formula, symmetry, system, measured, theory, remark, result
Pb4N2BrI, R-3m, -, -, WC, -, average DOS within approximately ±0.2 eV of the Fermi level 0.145 states/eV per atom
MnIr3O8, R-3m, +2% [11-20] uniaxial strain, -, rev-vdW-DF2, -, net spin moment 0.20 μB per atom
Ga2Al4AsBi5, P3m1, "+2% biaxial strain in the (11-20) plane, other dimensions held", -, MACE-MPA-0 (machine-learned potential), -, E(ε) − E(0) 7.695 meV per atom; average in-plane stress (tensile positive) 1.856 GPa
HfSe3, P21/m, +1% uniaxial strain along [100], "unstrained HfSe3 (ZrSe3 type, P21/m): optical gap = 1.02 eV (diffuse reflectance spectroscopy)", HSE06+D3, -, calculated bandgap 1.07 eV
Ba2Ga2O5, Ima2, using the Ba2In2O5 cell parameters, -, r2SCAN, -, 50th-percentile optical transition energy 7.128 eV
Co3Al2, R-3m, +0.8% [0001] uniaxial strain, -, PBEsol+DMFT, -, largest long-lived d-shell local moment in the paramagnetic state 0.537 μ_B; maximum instantaneous local moment of a d shell 1.476 μ_B; QP mass enhancement 1.911
Al9Y3N2, P-3m1, using the Al9In3N2 cell parameters, -, r²SCAN+D3(BJ), -, calculated bandgap 0.00 eV
Sr2LiAgP2, Pmm2, -, -, PBEsol, -, GH 33.63 GPa; polycrystalline Young's modulus (Hill) 83.47 GPa; isotropic Poisson ratio (VRH) 0.241; longitudinal wave velocity of the polycrystalline aggregate 4.752 km/s; polycrystalline shear wave velocity 2.776 km/s; Debye temperature from elastic constants 325.5 K
As2STe2, P2/m, -, -, PBEsol+D3(BJ), doubtful: the gap is so narrow that the bands may be inverted, harmonic average of the effective mass of holes over crystal directions 0.248 m₀
TiMoNiSi3, Amm2, -, -, r2SCAN, -, enthalpy of formation -0.35 eV atom⁻¹
Ta5CN4, R-3m, P = 3 GPa, -, MACE-MPA-0 (machine-learned potential), -, volume per atom 10.9 Å³ per atom
Nb5W4, P-3m1, -, -, OFR2, -, volume per atom 16.7 Å³ per atom